Simulation summary

[r²SCAN] Σ29 (730)[001] symmetric tilt grain boundary in bcc Fe (remark: r2SCAN probably overstates its magnetism): radius of the largest interstitial hole, to the nearest nucleus = 2.01 Å
[r²SCAN] Σ11 (554)/(-1-18)[1-10] asymmetric tilt grain boundary in bcc Ta (remark: may depend on the cell's size): radius of the largest interstitial hole, to the nearest nucleus = 2.14 Å
[r²SCAN] the superlattice intrinsic stacking fault on (1 1 1) with displacement vector 1/3[-1 -1 2] in L12 Al3Li: radius of the largest interstitial hole, to the nearest nucleus = 2.00 Å
[r²SCAN] the Σ79 (10 7 3)[-111] symmetric tilt grain boundary in bcc Mo: radius of the largest interstitial hole, to the nearest nucleus = 2.13 Å
[r²SCAN] Σ43 (761)[-111] symmetric tilt grain boundary in fcc Ir (remark: may depend on the cell's size): radius of the largest interstitial hole, to the nearest nucleus = 2.13 Å
[r²SCAN] symmetric Σ33 [1-10] (225) tilt GB of fcc-Cu (remark: may depend on the cell's size): radius of the largest interstitial hole, to the nearest nucleus = 1.92 Å
[r²SCAN] Σ3 (11 11 -4)/(1 1 16) ATGB with a [1-10] tilt axis in bcc-W: radius of the largest interstitial hole, to the nearest nucleus = 2.16 Å
[r²SCAN] Σ11 (332)[1-10] symmetric tilt grain boundary in diamond-cubic Ge (remark: may depend on the cell's size): radius of the largest interstitial hole, to the nearest nucleus = 2.76 Å
[r²SCAN] asymmetric Σ11 CSL [1-10] tilt boundary joining the (554) and (-1-18) planes of two fcc aluminum grains: radius of the largest interstitial hole, to the nearest nucleus = 2.23 Å
[r²SCAN] Σ19 (331)[1-10] symmetric tilt grain boundary in L12 Al3Sc: radius of the largest interstitial hole, to the nearest nucleus = 2.37 Å
[r²SCAN] asymmetric 52.2° grain boundary (5 -11 3)/(-5 -9 7) (Σ31) in CsCl-type RuAl (remark: a lower structure may exist; without spin, though a magnetic state lies lower): radius of the largest interstitial hole, to the nearest nucleus = 2.14 Å
[r²SCAN] Σ3 [1-10] tilt ATGB in fcc Rh with (55-7) and (-1-13) terminating planes: radius of the largest interstitial hole, to the nearest nucleus = 2.12 Å